| Compound | Symmetry | Case | Functional | Remark | Result |
|---|---|---|---|---|---|
| IrPd3As8 | No. 148 | P-for-As substitution (PAs) (next to 1 As and 3 Pd), 1 in every 16 substituted | GGA-PBEsol | - | average DOS within approximately ±0.4 eV of the Fermi level 0.314 states/eV per atom |
| Sb4Se4TeS | No. 12 | - | PET-MAD-S 1.6+D3(BJ) (machine-learned potential) | - | formation enthalpy -0.2 eV per atom |
| Hf4VC5 | - | (001) film, roughly 11 Å in thickness, a {100} face of the cubic parent, outermost carbon substituted with silicon | rev-vdW-DF2 | doubtful | average DOS within approximately ±0.2 eV of the Fermi level 0.484 states/eV per atom |
| chromium gallium carbide MAX phase | No. 194 | Zr-for-Ga substitution (ZrGa), with 25% zirconium | OFR2 | - | average DOS within approximately ±0.4 eV of the Fermi level 0.897 states/eV per atom |